Computed values

We ran HSE06 on threefold vacancy in HfO2, 5 nm on 3 nm of SiO2 and found that its binding energy is 0.000 eV.